formula & symmetry & system & functional & remark & result \\
\hline
LaTi₂MgC & P4/mmm, tetragonal & - & PET-OMat-S (machine-learned potential) & - & lowest optical-branch frequency at the BZ center (negative for an imaginary mode) 60.56 1/cm \\
Mg5TeSe4 & Immm & - & DFT (PBEsol) & - & lowest optical-branch frequency at the BZ center (negative for an imaginary mode) 58.91 1/cm \\
MgPb₂SnSe₄ & C2/m, monoclinic & 2 GPa & hybrid DFT (HSE06) & - & lowest optical-branch frequency at the BZ center (negative for an imaginary mode) 49.83 1/cm \\
Rb4H2ClBr & P2/m & at 6 GPa & DFT (r2SCAN) & - & lowest optical-branch frequency at the BZ center (negative for an imaginary mode) 23.10 1/cm \\
TiCu2Co2 & I4/mmm & - & MACE-MPA-0 (machine-learned potential) & - & lowest optical-branch frequency at the BZ center (negative for an imaginary mode) 134.4 1/cm \\
Cd₂ZnSSe₂ & P3m1, trigonal & - & DFT (PBEsol) & - & lowest optical-branch frequency at the BZ center (negative for an imaginary mode) 31.78 1/cm \\
La4SnSe3 & I4/mmm & - & DFT (PBEsol) & - & lowest optical-branch frequency at the BZ center (negative for an imaginary mode) 65.43 1/cm \\
ZrSe₂ & R-3m, rhombohedral & - & rVV10 & - & lowest optical-branch frequency at the BZ center (negative for an imaginary mode) 90.17 1/cm \\
Ba₂ZnWO₆ & Fm-3m, cubic & - & DFT (PBEsol) & - & lowest optical-branch frequency at the BZ center (negative for an imaginary mode) 105.5 1/cm; average high-frequency dielectric constant 5.010; directionally averaged long-wavelength refractive index 2.238; optical anisotropy Δn (ne − no) 0.000 \\
HfTiSi & I4/mmm & - & PET-OMat-S (machine-learned potential) & - & lowest optical-branch frequency at the BZ center (negative for an imaginary mode) 101.7 1/cm \\
WMo₃Te₈ & Imm2, orthorhombic & -1.5% (010) biaxial strain & r2SCAN+rVV10 & - & lowest optical-branch frequency at the BZ center (negative for an imaginary mode) 23.46 1/cm \\
ZrSi2-type HfSi₂ & - & 8 GPa & DFT (r2SCAN) & - & lowest optical-branch frequency at the BZ center (negative for an imaginary mode) 127.5 1/cm \\
anatase TiO₂ & I4₁/amd, tetragonal & under +4.5% shear between [001] and [100] & DFT (r2SCAN) & doubtful: the differences between the cells may be largely numerical noise or rounding & lowest optical-branch frequency at the BZ center (negative for an imaginary mode) 137.1 1/cm \\
SiSn & P6₃mc, hexagonal & -1.5% biaxial strain parallel to (0001), zero out-of-plane strain & GFN1-xTB (tight binding) & - & lowest optical-branch frequency at the BZ center (negative for an imaginary mode) 16.31 1/cm \\
Hg₃Zn₂Te₅ & I-4m2, tetragonal & - & BEEF-vdW & doubtful: the result may have an error that comes from the set-up or the analysis & lowest optical-branch frequency at the BZ center (negative for an imaginary mode) -62.99 1/cm \\
Ca₆SnO₈ & Fm-3m, cubic & - & DFT (PBEsol) & - & lowest optical-branch frequency at the BZ center (negative for an imaginary mode) 125.2 1/cm; average high-frequency dielectric constant 3.629; directionally averaged lattice thermal conductivity κL at 300 K 8.029 W m-1 K-1; lattice thermal conductivity (κxx + κyy + κzz)/3 at 300 K with one isotope per element 8.124 W m-1 K-1; directionally averaged long-wavelength refractive index 1.905; optical anisotropy Δn (ne − no) 0.000 \\
CaNiSiGe₂ & I4mm, tetragonal & - & PET-OMat-S (machine-learned potential) & - & lowest optical-branch frequency at the BZ center (negative for an imaginary mode) 123.2 1/cm \\
Ti & P6/mmm & +2.4% uniaxial strain along [1-100], other dimensions held & DFT (PBEsol) & - & lowest optical-branch frequency at the BZ center (negative for an imaginary mode) 128.9 1/cm \\
PdIn & P6₃/mmc, hexagonal & using the AuIn cell parameters & hybrid DFT (HSE06) & - & lowest optical-branch frequency at the BZ center (negative for an imaginary mode) 91.22 1/cm \\
Sb₄SSe₃Te₂ & R3m, rhombohedral & - & MACE-MPA-0+D3(BJ) (machine-learned potential) & - & lowest optical-branch frequency at the BZ center (negative for an imaginary mode) 24.98 1/cm \\
AlB₂N₂P & I-4m2, tetragonal & - & PET-OMAD-S (machine-learned potential) & - & lowest optical-branch frequency at the BZ center (negative for an imaginary mode) 292.6 1/cm \\
Cs3SO4F & P-43m & - & PBEsol+D4 & - & lowest optical-branch frequency at the BZ center (negative for an imaginary mode) -27.28 1/cm; average high-frequency dielectric constant 2.503; directionally averaged long-wavelength refractive index 1.582; optical anisotropy Δn (ne − no) 0.000 \\
YScGa₂N₄ & P4/mmm, tetragonal & using the YScIn₂N₄ cell parameters & DFT (PBEsol) & - & lowest optical-branch frequency at the BZ center (negative for an imaginary mode) -242.4 1/cm \\
Al₄Se₃S₂ & C2/m, monoclinic & using the In₄Se₃S₂ cell parameters & MACE-MPA-0 (machine-learned potential) & - & lowest optical-branch frequency at the BZ center (negative for an imaginary mode) -98.51 1/cm \\
Mg4ZnS4Se & R3m & - & DFT (r2SCAN) & - & lowest optical-branch frequency at the BZ center (negative for an imaginary mode) 42.50 1/cm \\
CdSc₂Ag & P4/mmm, tetragonal & - & PET-OMat-S (machine-learned potential) & - & lowest optical-branch frequency at the BZ center (negative for an imaginary mode) 87.22 1/cm \\
Ta₂ZrCN₂ & P3m1, trigonal & - & PET-MAD-S 1.6 (machine-learned potential) & - & lowest optical-branch frequency at the BZ center (negative for an imaginary mode) 91.47 1/cm \\
Cs₂Ag₂TiS₄ & C222, orthorhombic & - & hybrid DFT (HSE06) & - & lowest optical-branch frequency at the BZ center (negative for an imaginary mode) 17.29 1/cm \\
PbSi₇C₂Ge₆ & Imm2, orthorhombic & - & MACE-MPA-0 (machine-learned potential) & - & lowest optical-branch frequency at the BZ center (negative for an imaginary mode) 36.06 1/cm \\
clausthalite (PbSe) & - & under +1.8% shear between [001] and [110] & hybrid DFT (HSE06) & - & lowest optical-branch frequency at the BZ center (negative for an imaginary mode) 18.59 1/cm \\
Sr₂HfO₄ & Pbam, orthorhombic & -1.5% (001) biaxial strain & PET-OMat-S (machine-learned potential) & - & lowest optical-branch frequency at the BZ center (negative for an imaginary mode) 51.19 1/cm \\
Ti₆SeO₅ & P-62m, hexagonal & - & DFT (PBEsol) & - & lowest optical-branch frequency at the BZ center (negative for an imaginary mode) 172.4 1/cm \\